thermal ALD of rhodium on Rh(111) with RhH(PF<sub>3</sub>)<sub>4</sub> as the precursor, followed by CH<sub>3</sub>CH<sub>2</sub>I and then H<sub>2</sub>, doses: 10 Pa for 2 s then 100 Pa for 10 s then 100 Pa for 10 s, with 5 s purges by a mean-field microkinetic model on optB88-vdW//rev-vdW-DF2 (worse than guessing on published processes) (remark: this model missed its lab check; unlimited, CVD-like growth from an endless supply of gas, with solid Rh2P favoured; not yet steady) → net Rh growth per cycle (100 °C) 1.1 atoms/nm²
thermal ALD of RhSi on Si-terminated MnP-type RhSi(011) (axes b < a < c) from Rh(acac)3, then SiHCl3, then H2, doses: 10 Pa for 2 s then 100 Pa for 10 s then 100 Pa for 10 s, with 5 s purges, acac: acetylacetonate by a mean-field microkinetic model on rev-vdW-DF2 (worse than guessing on published processes) (remark: this model missed its lab check; growth from the precursor alone may be false; the model has no sink for the precursor's carbon, so any that stays limits growth; some by-products' volatility is assumed; self-limited growth, off the film's composition; the amount may depend on the film's assumed reach) → net Rh growth per cycle (400 °C) 3.5 atoms/nm², net Si growth per cycle (400 °C) 2.1 atoms/nm²